First-principles data

[r2SCAN] 24R-SiC, at 8 GPa: CBM effective mass = 0.46 m_0; vs measured: SiC (phase not stated) at ambient pressure: electron mass = 0.6 m_e